Computed values

1. CuGd2RbTe4 (space group Cmcm), (131) surface: r2SCAN+rVV10 γ_surf 0.53 J m⁻²
2. Pd3Te8 (space group R-3), (10-10) surface: r2SCAN γ_surf 0.28 J m⁻²
3. Al31Bi (space group Pm-3m), (110) surface: r2SCAN γ_surf 0.84 J m⁻²
4. PtRhSn2Sr (space group P4/nmm), (104) surface: r2SCAN γ_surf 1.03 J m⁻²
5. Ag2BiCuO4 (space group P1), (111) surface: r2SCAN γ_surf 0.69 J m⁻²
6. Cu2InS3 (space group Fdd2), (100) surface: r2SCAN γ_surf 0.54 J m⁻²
7. Hf2Ni3Si (space group P63/mmc), (0001) surface, spin polarisation off: r2SCAN γ_surf 2.21 J m⁻²
8. La2Zn5Al (space group Amm2), (211) surface: PBEsol γ_surf 1.12 J m⁻²
9. O5Ti2V (space group C2/c), (001) surface: r2SCAN+U+rVV10 γ_surf 1.72 J m⁻²
10. GeScTa (space group I4/mmm), (001) surface: r2SCAN γ_surf 1.01 J m⁻²
11. yttrium(III) selenate (space group Pbcn), (100) surface: r2SCAN γ_surf 0.46 J m⁻²
12. MgS3Zn2 (space group Cc), (101) surface: r2SCAN γ_surf 0.59 J m⁻²
13. Cu11Ga3 (space group Amm2), (171) surface: r2SCAN γ_surf 1.45 J m⁻²
14. ordered Sr0.5Ca0.5Zn (space group Pmc21), (011) surface: r2SCAN γ_surf 0.58 J m⁻²
15. In2LaRh (space group Cmcm), (130) surface: r2SCAN γ_surf 0.91 J m⁻²
16. BeCdP4Si2 (space group I-4), (100) surface: r2SCAN γ_surf 0.88 J m⁻²